Task: estimate the mTASK result for the (110) face of cubic Al2CuPd [Fm-3m] (12.7 Å thick film).
Answer: density of states within about 0.2 eV of the Fermi energy 0.254 states/eV per atom

Task: estimate the DFT (LDA) result for AlTa2C MAX phase [P63/mmc].
Answer: density of states within about 0.4 eV of the Fermi energy 0.316 states/eV per atom

Q: What does DFT-r2SCAN give for cubic AgLi3F4 [Pm-3m] (remark: doubtful: the cell and its end members may not have kept one structure)?
A: The E_mix (ref. LiF and AgF, both Fm-3m) is 250.7 meV per atom.

Q: What does DFT-PBEsol give for rhombohedral In2Ti3 [R-3m]?
A: The calculated E_gap is 0.00 eV.

Q: What does DFT (LDA) give for P substituting for S in Li6S2Se [C2/m] (1 in 8)?
A: The total magnetic moment per cell is 1 μ_B and the largest on-site spin moment is 0.517 μ_B.

Task: estimate the DFT-HSE06 result for a Fe atom occupying a Ga lattice site (FeGa) (site 4 of 4) in monoclinic Al3Ga4InAs8 [Pm] (1/16 substitution) (remark: doubtful: it includes the strain energy of another functional's geometry).
Answer: substitution energy 1.35 eV

Task: estimate the HISS result for orthorhombic PdK2Te2 [Immm].
Answer: calculated E_gap 1.09 eV

Task: estimate the DFT-PBEsol result for monoclinic Zr2GeSiO8 [C2].
Answer: effective mass of electrons 0.76 mₑ

Task: estimate the MACE-MPA-0 (machine-learned potential) result for Sn substituting for Ta in TaSi2 [P3112] (1 in 9).
Answer: substitution energy 5.00 eV

Q: What does MS-B86bl give for the (110) surface of BaScAgS2Se [Cmcm] (3.8 Å film)?
A: The E_vac − E_CBM is 2.92 eV.

Task: estimate the vdW-DF-cx result for a C atom occupying an O lattice site (CO) (site 3 of 4) in monoclinic lanthanum orthotantalate (x_C = 3.12%).
Answer: calculated maximum gap around the Fermi energy 0.953 eV and calculated energy gap between occupied and unoccupied states 0.953 eV

Q: What does DFT-HSE06 give for a neutral Ni vacancy defect (VNi) (site 2 of 3) in tetragonal Ni3Ca2P4 [P-4m2] (supercell size: 36 atoms, reference: pure elements) (remark: doubtful: it includes the strain energy of another functional's geometry)?
A: The formation energy E_f is 1.41 eV.

Q: What does DFT-PBEsol give for a neutral In-on-Sb antisite (InSb) (site 1 of 4) in monoclinic AlIn5As2Sb4 [Pm] (supercell size: 24 atoms, reference: pure elements) (remark: doubtful)?
A: The formation energy E_f is 1.37 eV.

Q: What does HSE06+D3(BJ) give for a 2D form of monoclinic Sn3Nb2S6Se4 [Cm] (2L) (remark: doubtful)?
A: The E_vac − E_CBM is 5.35 eV.

Task: estimate the MACE-MPA-0 (machine-learned potential) result for an In atom occupying a Si lattice site (InSi) in orthorhombic Hf4SiN2 [Cmcm] (1/4 substitution).
Answer: substitution energy 2.09 eV

Q: What does optB88-vdW give for Hf3Zr3TiN7 [I4mm] (remark: doubtful: it includes the strain energy of another functional's geometry)?
A: The enthalpy of formation is -2.02 eV/atom.